First-principles data

Q: What does HSE06@PBE give for HgZnAg₂As₂S₆ in P1?
A: The calculated lowest direct band-gap energy E_dir is 2.555 eV.

Q: What does DFT (PBE) give for AlNO₄ in P3₂21?
A: The cell volume per atom is 10.2 Å^3/atom.

Q: What does PBE+D3(BJ) give for Mo₂W₂S₃Se₅ in P3m1?
A: The cell volume per atom is 18.8 Å^3/atom.

Task: estimate the rigid-ion Morse (force field) result for Sn2GeSiO8 in Cmmm (+0.75% uniaxial strain along [010]).
Answer: cell volume per atom 10.4 Å^3/atom

Q: What does CHGNet 0.3.0 (machine-learned potential) give for InAgNi in P3m1?
A: The cell volume per atom is 16.7 Å^3/atom.

Task: estimate the DFT (PBE) result for WHfCN in R3m (at a pressure of 5 GPa).
Answer: electronic DOS in a window of about ±0.2 eV centered on the Fermi energy 0.307 states/eV per atom and average Fermi velocity 6.516 10⁵ m/s

Task: estimate the DFT (PBE) result for Al₄NPAs₂ in Cm (remark: doubtful).
Answer: Voigt–Reuss–Hill shear modulus 46.13 GPa, VRH Young's modulus 117.2 GPa, VRH Poisson's ratio 0.270, empirically predicted hardness HV 6.965 GPa, longitudinal sound velocity vl (polycrystalline) 6.638 km s⁻¹ and aggregate shear-wave velocity VS 3.726 km s⁻¹

Task: estimate the r2SCAN meta-GGA result for rock-salt HfN (remark: without LO-TO splitting).
Answer: top zone-centre optical mode 500 cm⁻¹

Q: What does DFT (PBE) give for InScN₂ in P4/mmm?
A: The calculated lowest direct band-gap energy E_dir is 0.642 eV.

Q: What does r2SCAN meta-GGA give for InSbTe₃ in Cm (at a pressure of 1 GPa)?
A: The electronic DOS in a window of about ±0.2 eV centered on the Fermi energy is 0.260 states/eV per atom.

Q: What does r2SCAN meta-GGA give for Ga₂NSb in P4̄m2?
A: The average Fermi velocity is 6.189 10⁵ m/s.

Task: estimate the revPBE result for PtRu₃ in P6̄m2 ((0001) biaxial strain, ε = -0.5%).
Answer: electronic DOS in a window of about ±0.2 eV centered on the Fermi energy 1.045 states/eV per atom